We ran HSE06+D3(BJ) on PtSeTe [P-3m1] (-2.25% strain along the [1-100] axis, no transverse cell relaxation) and found that its theoretical bandgap energy is 0.0 eV.

We ran r2SCAN on Si₃C [Imm2] (-4.5% (001) biaxial strain) and found that its d_max from Si to its first coordination shell is 2.287 Å and its lattice strain Δd/d0 of the (001) planes is 2.651 %.

When CaYPt₂Cd [C2] is calculated with r2SCAN+SOC (remark: doubtful: it includes the strain energy of another functional's geometry), the energy relative to the composition-weighted average of Ca₂Pt₂Cd and Y₂Pt₂Cd in their Immm forms is -0.543 meV atom⁻¹.

When AlLaSn [I4/mmm] is calculated with HSE06 (remark: doubtful: it includes the strain energy of another functional's geometry), the heat of formation is -0.6 eV per atom.